## Ba2GaTaO6 (space group P4/mmm)
HSE06 results
calculated direct band gap: 3.014 eV